Computed values

| formula | symmetry | system | method | remark | result |
|---|---|---|---|---|---|
| cubic Fr3FeF6 | Fm-3m | Mg_Fe, 1 out of 4 | r2SCAN+rVV10 | - | net spin magnetization integrated over the cell 14 μB; largest atomic spin magnetic moment 3.927 μB |
| triclinic SrPS4 | P-1 | - | PET-MAD-S 1.6 (machine-learned potential) | - | VRH shear modulus G 10.00 GPa; aggregate Young's modulus Y (VRH) 26.14 GPa; Poisson's ratio (Hill) 0.307; longitudinal wave velocity of the polycrystalline aggregate 3.653 km s⁻¹; transverse sound velocity v_t of the polycrystalline aggregate 1.927 km s⁻¹; Θ_D (elastic) 218.3 K |
| Cu2ZnSnS4 | I-42m | Rh substituting for Zn, 1 in 4 | r2SCAN+D3(BJ) | doubtful: the run may have ended in a false, metastable or unconverged electronic or spin state | net spin magnetization integrated over the cell 0.185 μB; largest atomic spin magnetic moment 0.111 μB |
| BaIrSbO6 | P312 | - | MACE-MPA-0 (machine-learned potential) | - | compression modulus 82 GPa |